Mn2 Pt3 Ti1 [Cmmm, #65] / SevenNet-0 (machine-learned potential) (remark: not the ground state; doubtful: it relaxed to a cell whose proportions differ from the given one's by over 8%) / formation energy: -0.61 eV atom⁻¹